Simulation summary

Calculations on the etch step (*O)3SiF + H2O(g) → (*O)2SiF(OH) + *OH (H2O breaking the Si-O back bond) on a-SiO2 with F at an areal density of 4.1 × 10¹⁴ cm⁻² (at the Si atom initially bonded to one F (1.56 Å) and three O (1.61, 1.62, 1.64 Å), 1.62 Å bond cleaved, 1.45 nm² surface cell) with RPBE//r2SCAN+rVV10 (remark: r2SCAN+rVV10 missed its lab check on barriers; one patch of a glass that a learned potential made; one site of one small amorphous model; the surface is metastable, as it has a lower form) yield a barrier height ΔE‡ above the adsorbed pre-reaction complex of 0.95 eV, a saddle-point energy relative to the separated-reactant asymptote of 1.20 eV, a reverse barrier of 2.05 eV and an overall energy barrier (largest rise from any state to a later one) of 1.20 eV.